crystal  symmetry  theory  nearest neighbours (Ge–I) [Å]  nearest neighbours (Rb–I) [Å]
RbGeI3  Pnma  r2SCAN+rVV10  2.83  3.70